DFT results

V2NiCu (P4/mmm); r2SCAN meta-GGA; mean Bader charge (V) 0.75 e; mean Bader charge (Ni) -0.82 e; mean Bader charge (Cu) -0.69 e
K3LiSi4 (Pnma); r2SCAN meta-GGA; distance to the next valence band 0.00 eV